According to DFT (LDA), the (110) facet of Al₂GeS [I4̄2d] (slab thickness = 9.9 Å) has an electron affinity χ of 4.6 eV. According to r2SCAN+rVV10, Cu_Fe (13-fold site) in iron silicide Fe₂Si [P6̄2m] (on 1 of 18 sublattice sites) has a mean density of states in a window of roughly ±0.4 eV centred on E_F of 0.458 states/eV per atom, a degree of spin polarisation around E_F of -61.99 %, a net spin magnetic moment per cell of 35.95 Bohr magnetons and a largest atomic spin magnetic moment of 2.643 Bohr magnetons. According to DFT-HSE06, Al₃In₂GaP₄As₂ [Cm] has an E_form of -0.5 eV atom⁻¹. According to DFT-PBEsol, Mn₅Co₃ intermetallic [Cmmm] (remark: doubtful: the run may have ended in a false, metastable or unconverged electronic or spin state) has a mean density of states in a window of roughly ±0.4 eV centred on E_F of 1.236 states/eV per atom, a degree of spin polarisation around E_F of 21.37 % and a largest atomic spin magnetic moment of 1.578 Bohr magnetons. At the DFT-PBEsol level, a thin film exposing the (101̄0) face of hafnium aluminum boride Hf₂AlB₆ (~9 Å thick ({11-20} of the parent hexagonal lattice), outermost Hf replaced by Nb) shows a calculated band gap E_g of 0.0 eV. At the DFT (LDA) level, Rh substituting for Si (4-fold site) in BaSi4O9 [P-6c2] (1 in 8) (remark: doubtful: it includes the strain energy of another functional's geometry) shows a ΔE_sub of 8.4 eV. At the HISS level, W_Ti (next to 8 Al and 4 Ti) in Ti₃AgAl₄ intermetallic [P2/m] (with 16.7% tungsten) shows a mean density of states in a window of roughly ±0.4 eV centred on E_F of 0.364 states/eV per atom. At the DFT-r2SCAN level, Zr_Ti (site 3 of 3) in hafnium niobium titanium carbide HfNbTi₃C₅ [R3m] (on 1 of 12 sublattice sites) shows a cell length a of 3.148 Å, a cell parameter along the c axis of 38.43 Å, an average nearest-neighbor distance at the 6-coordinate dopant site of 2.265 Å and a volumetric strain based on volume per atom of 1.403 %. According to MEAM (force field), Pd3Ni7 [C2/m] has a lowest optical phonon frequency at Γ (imaginary shown as negative) of 111.7 cm^-1. According to DFT-r2SCAN, the (100) facet of SrIn₈ intermetallic [I4/mmm] (slab thickness = 14.7 Å) has an avg. NN distance r_NN of 3.080 Å, a film thickness t from the outermost nuclear positions of 13.26 Å and a smallest interatomic separation of 2.957 Å. At the vdW-DF level, a freestanding sheet of Nb₂WS₅Se [Cm] (1L nanosheet) shows a mean density of states in a window of roughly ±0.2 eV centred on E_F of 0.696 states/eV per atom. At the MGGAC level, a sheet of ZrMoS2Te2 [Cm] (2 layers) shows a mean density of states in a window of roughly ±0.2 eV centred on E_F of 0.657 states/eV per atom.